a single Y adatom on bare NiSi(010), in the setting Pnma, whose b is the shortest axis | r²SCAN+rVV10 (remark: the thin slab distorts; the surface is metastable, as it has a lower form) | shortest distance to an Si atom at the transition state of the lowest-barrier hop 2.61 Å | adatom height at the transition state of the easiest hop, relative to the clean surface's outermost atom 1.75 Å | atoms-in-molecules (AIM) charge at the saddle point of the minimum-barrier hop 1.48 e | absolute value of the Hirshfeld-projected spin moment on the adatom, easiest-hop TS 0.00 Bohr magnetons
single Au_ad on Si(111) with all top-layer Si atoms singly Cl-terminated | r²SCAN+rVV10 | shortest distance to an Si atom at the transition state of the lowest-barrier hop 2.25 Å | adatom height at the transition state of the easiest hop, relative to the clean surface's outermost atom -0.49 Å | absolute value of the Hirshfeld-projected spin moment on the adatom, easiest-hop TS 0.21 Bohr magnetons